Calculated properties

wurtzite AlN (P63mc), Be on Al's site next to C on N's site, charge -1, spin 1/2, about C3v symmetry, nucleus: N with 4 Al at 1.88 to 1.93 Å, 3.02 Å from the atom with the most spin, mean of 3 alike
functional: r²SCAN on HSE06 geometries
¹⁴N nuclear quadrupole coupling constant: 0.07 MHz
net spin within the atom's Voronoi cell: 0.033 electrons